Computed values

| formula | space group | theory | highest long-lived on-site d-electron moment in the paramagnetic (PM) phase [μB] | instantaneous d-shell moment (maximum over sites) [μB] | QP mass enhancement |
|---|---|---|---|---|---|
| CaRu₂As₂ | I4/mmm | PBEsol+DMFT | 0.048 | 1.439 | 1.100 |
| Fe₄Al₃ | I4/mmm | PBEsol+DMFT | 1.559 | 2.210 | 3.676 |